Simulation summary

formula; space group; case; method; calculated band gap [eV]; measured
Cl6CsGeSb; P312; at the lattice parameters of CsGeSbBr6; HSE06; 3.57; -
chalcopyrite copper gallium disulfide; -; -2% [110] uniaxial strain; HSE06; 2.25; unstrained CuGaS2 (chalcopyrite, I-42d): band gap 2.5 eV (298 K)
S8Si3Sn; C2; -; PBE0; 4.28; -
AlIrLiNb; F-43m; -; HSE12; 0.88; -
AsSSc4SeTe; Imma; Imma ordering, 100% unlike pairs; r²SCAN; 0.00; -
C6Cu3LiNa2; R32; at the lattice parameters of Na2LiAu3C6; HSE06; 3.14; -
monoclinic tungstic oxide; P2_1/c; -; evGW@r2SCAN; 3.03; band gap 2.68 eV (bulk)
Hf3O10Pb4; I4/mmm; -; HSE06; 3.16; -